Simulation summary

r²SCAN + SOC gives strontium magnesium fluoride (P2_1/c) a r2SCAN band gap with spin-orbit coupling of 7.67 eV.
r²SCAN + SOC gives C7H3F3O2 (P2_1/c) a r2SCAN band gap with spin-orbit coupling of 3.66 eV.
r²SCAN + SOC predicts that Zr2CoIrSb2 (Pm) has a r2SCAN band gap with spin-orbit coupling of 1.01 eV.
r²SCAN + SOC gives Ba2LuTaO6 (Fm-3m) a r2SCAN band gap with spin-orbit coupling of 3.73 eV.
r²SCAN + SOC gives SrN3Br (P2_1/m) a r2SCAN band gap with spin-orbit coupling of 4.28 eV.
r²SCAN + SOC gives Ba2Mg2B2TeO10 (Cmce) a r2SCAN band gap with spin-orbit coupling of 4.01 eV.
r²SCAN + SOC predicts that MgCaRb2Br6 (Fm-3m) has a r2SCAN band gap with spin-orbit coupling of 4.78 eV.
r²SCAN + SOC predicts that YHPo (P-6m2) has a r2SCAN band gap with spin-orbit coupling of 1.37 eV.
r²SCAN + SOC gives barium zirconium selenide (Pm-3m) a r2SCAN band gap with spin-orbit coupling of 0.30 eV.
r²SCAN + SOC gives Cs2PbCd2Se4 (C2/m) a r2SCAN band gap with spin-orbit coupling of 1.75 eV.
r²SCAN + SOC gives MoMg3N4 (C2/m) a r2SCAN band gap with spin-orbit coupling of 2.04 eV.
r²SCAN + SOC predicts that PbMoO6Se (P-1) has a r2SCAN band gap with spin-orbit coupling of 2.27 eV.
r²SCAN + SOC predicts that ZrCaNa2Se4 (P2/m) has a r2SCAN band gap with spin-orbit coupling of 0.90 eV.
r²SCAN + SOC gives C12H10AgN5O3 (P-1) a r2SCAN band gap with spin-orbit coupling of 2.67 eV.
r²SCAN + SOC predicts that NbBi3O7 (C222_1) has a r2SCAN band gap with spin-orbit coupling of 2.19 eV.
r²SCAN + SOC gives NbLi6RbO6 (R-3m) a r2SCAN band gap with spin-orbit coupling of 4.21 eV.
r²SCAN + SOC gives TiAg2Li2S4 (I-42m) a r2SCAN band gap with spin-orbit coupling of 1.78 eV.
r²SCAN + SOC gives TlNa2Br5 (Cmcm) a r2SCAN band gap with spin-orbit coupling of 1.08 eV.
r²SCAN + SOC gives Pb3AlF9·H2O (P-1) a r2SCAN band gap with spin-orbit coupling of 4.82 eV.
r²SCAN + SOC predicts that NaAgZnF4 (Imma) has a r2SCAN band gap with spin-orbit coupling of 2.16 eV.
r²SCAN + SOC predicts that Bi2S6O21 (P-1) has a r2SCAN band gap with spin-orbit coupling of 3.76 eV.
r²SCAN + SOC predicts that Y3BSe6 (Cmc2_1) has a r2SCAN band gap with spin-orbit coupling of 1.80 eV.
r²SCAN + SOC predicts that Mg2NaRb3Br8 (P-3m1) has a r2SCAN band gap with spin-orbit coupling of 4.74 eV.
r²SCAN + SOC predicts that lithium calcium silicate (I-42m) has a r2SCAN band gap with spin-orbit coupling of 6.22 eV.
r²SCAN + SOC predicts that MoNa4O5 (I4) has a r2SCAN band gap with spin-orbit coupling of 3.27 eV.
r²SCAN + SOC predicts that ZrLiKO3 (Cmcm) has a r2SCAN band gap with spin-orbit coupling of 4.19 eV.
r²SCAN + SOC gives CdNaSe (P-1) a r2SCAN band gap with spin-orbit coupling of 1.49 eV.
r²SCAN + SOC predicts that alpha-rubidium azide has a r2SCAN band gap with spin-orbit coupling of 4.70 eV.
r²SCAN + SOC predicts that InZnBiS4 (Imma) has a r2SCAN band gap with spin-orbit coupling of 0.79 eV.
r²SCAN + SOC gives Th5La2O13 (R3m) a r2SCAN band gap with spin-orbit coupling of 2.58 eV.
r²SCAN + SOC gives Tl2Se2O5 (P1) a r2SCAN band gap with spin-orbit coupling of 3.46 eV.
r²SCAN + SOC predicts that CaBi2F8 (I4/mmm) has a r2SCAN band gap with spin-orbit coupling of 3.70 eV.